Simulation summary

a-SiO2 surface at a coverage of 4.1 OH/nm², band of the Si-O stretch of OH bonded to Si (mixed with the bend of OH bonded to Si; motion of the slab's own bonds; the lower in wavenumber of 2 such; one mode per cell) at the reacting site after the step O-H* + SiCl4 → O-SiCl3* + HCl, 1.5 nm² cell; DFT-PBEsol (remark: not checked against measurements; one small patch, and a learned potential made the glass; another conformer than in r2SCAN+rVV10; the product may have lower forms; rough, from few k-points); infrared intensity (per cell, summed over both in-plane directions) 410 km/mol
H–Si(100)(2×1) with one Si–H bond per dimer atom, band of the rock of CH3 bonded to C (mixed with the rock of CH2 bonded to two C; rock of CH2 bonded to C and Si; one mode per cell) at the reacting site after the step Si-H* + Si(nPr)(OMe)3 → Si-Si(nPr)(OMe)2* + MeOH, 1.2 nm² cell; DFT-PBEsol (remark: not checked against measurements; the product may have lower forms; rough, from few k-points); infrared intensity (per cell, summed over both in-plane directions) 16 km/mol
β-Si3N4(10-10) with 4.5 NH2 and 4.5 NH per nm², band of the symmetric N-H stretch of weakly hydrogen-bonded NH2 bonded to Si (one mode per cell) at the reacting site after the step N-H* + Hf(NMe2)4 → N-Hf(NMe2)3* + HNMe2, 1.3 nm² cell; rev-vdW-DF2 (remark: not checked against measurements; the product may have lower forms); infrared intensity (per cell, field normal to the surface) 2.6 km/mol